Simulation summary

- cubic Ca(110)/rhombohedral LaAlO3(10-14) junction: r2SCAN+rVV10 (remark: this method failed a lab check: work of separation) work of separation W_sep 1.72 J/m²